DFT results

1. CuZnO2 [Ima2]: DFT-PBE V/N 12.0 Å^3/atom
2. tetragonal In4P2AsSb [P-4m2]: GFN1-xTB (tight binding) V/N 28.7 Å^3/atom
3. tetragonal ZnAgZrC2 [I-4m2], at 1.5 GPa: MACE-MPA-0 (machine-learned potential) V/N 18.8 Å^3/atom
4. orthorhombic LaLiI4 [Pmc21]: PET-MAD-S 1.6 (machine-learned potential) V/N 39.6 Å^3/atom
5. Ga2PAs [Pmn21], +1.6% uniaxial strain along [010]: DFT-PBEsol V/N 21.5 Å^3/atom
6. orthorhombic Cu3InO2 [Pmma]: SevenNet-0 (machine-learned potential) V/N 14.9 Å^3/atom
7. FeSi-type RuSi [P213]: MACE-MPA-0 (machine-learned potential) V/N 13.2 Å^3/atom
8. tetragonal ZrNbO4 [P-4m2]: MACE-MPA-0 (machine-learned potential) V/N 11.3 Å^3/atom